Computed values

[r²SCAN+U] scheelite-type BaWO4: energy of formation = -2.81 eV per atom [measured: formation enthalpy = -1634 kJ/mol (tetragonal)]
[r²SCAN+rVV10] chalcopyrite AgGaTe2: energy of formation = -0.30 eV per atom [measured: formation enthalpy = -140.2 kJ/mol]